{"formula": "(010)-oriented M'-ytterbium orthotantalate surface", "case": "16.0-Å-thick slab", "xc": "GGA-PBEsol", "remark": "4f levels left out", "electron affinity [eV]": 3.72}
{"formula": "aluminium tetraoxycarbide", "sg": "Cmc2_1", "case": "substitutional hydrogen impurity at the oxygen site (site 2 of 3), site fraction 1/16", "xc": "GGA-PBEsol", "remark": "doubtful", "net spin moment of the cell [μB]": 0.256, "largest spin moment on one atom [μB]": 0.008}
{"formula": "Hf3SnO8", "sg": "P2", "xc": "HSE", "calculated widest gap near the Fermi level [eV]": 5.476, "calculated gap between filled and empty levels [eV]": 5.476}
{"formula": "InGa5N5Sb", "sg": "P3m1", "case": "neutral N vacancy (site 1 of 5), 36-atom cell", "xc": "r2SCAN-L", "density of states within about 0.4 eV of the Fermi level [states/eV per atom]": 0.098}
{"formula": "MgPdNiIn", "sg": "F-43m", "case": "substitutional copper impurity at the palladium site, 25% Cu substitution", "xc": "WC", "density of states within about 0.4 eV of the Fermi level [states/eV per atom]": 0.480}
{"formula": "Ni3AuIn8", "sg": "Ibam", "xc": "r²SCAN", "calculated band gap [eV]": 0.00}
{"formula": "Ba2Zn2PAsO", "sg": "Cm", "xc": "SevenNet-l3i5 (machine-learned potential)", "formation energy [eV/atom]": -1.17}
{"formula": "La6Ir2CoAu", "sg": "R3", "case": "substitutional silver impurity at the iridium site (next to 1 Au and 6 La), site fraction 1/6", "xc": "r²SCAN", "substitution energy [eV]": 1.54}
{"formula": "(110)-oriented Sc5Co4Pd surface", "sg": "P4/mmm", "case": "4.3-Å-thick slab", "xc": "r2SCAN+rVV10", "density of states within about 0.2 eV of the Fermi level [states/eV per atom]": 1.017}
{"formula": "Ba2LaHfO6", "sg": "C2/m", "case": "neutral Hf interstitial, 30-atom cell", "xc": "r²SCAN", "remark": "doubtful: the average over energy may be far from the value at the Fermi level itself, and can even change the other way", "density of states within about 0.4 eV of the Fermi level [states/eV per atom]": 0.089}
{"formula": "(10-10)-oriented Pt2NiAl4 surface", "sg": "R-3m", "case": "4.8-Å-thick slab", "xc": "r2SCAN+rVV10", "density of states within about 0.2 eV of the Fermi level [states/eV per atom]": 0.404}
{"formula": "Nb8Ru", "case": "thin film exposing the (101) face, film thickness ~9 Å, {310}-oriented with respect to the parent cubic axes, Ta in place of the outermost Nb", "xc": "GGA-PBEsol", "work function [eV]": 3.88}